Computed values

MoHCl3(ads) → MoCl3(ads) + H(ads) on the Mo(110) surface was studied in harmonic transition-state theory on RPBE//rev-vdW-DF2 (remark: further bonds break past the saddle), where its log10 of the forward rate constant in s⁻¹ (200 °C) equals 5.9, its log10 of the forward rate constant in s⁻¹ (300 °C) equals 7.2, its log10 of the forward rate constant in s⁻¹ (400 °C) equals 8.2 and its log10 of the backward rate constant in s⁻¹ (300 °C, per site at unit coverages) equals 10.5. Within harmonic transition-state theory on optB88-vdW//rev-vdW-DF2, the surface reaction cyclo[C(C(CH2)(CH3))CHCHC(CH2)CHCH](a) → cyclo[C(C(CH)(CH3))CHCHC(CH2)CHCH](a) + H(a) on the Ru(0001) facet (remark: the same calculation in rev-vdW-DF2 missed its lab check on barriers) is found to have a log10 of the forward rate constant in s⁻¹ (200 °C) of 8.2, a log10 of the forward rate constant in s⁻¹ (300 °C) of 9.1, a log10 of the forward rate constant in s⁻¹ (400 °C) of 9.7 and a log10 of the backward rate constant in s⁻¹ (300 °C, per site at unit coverages) of 6.6.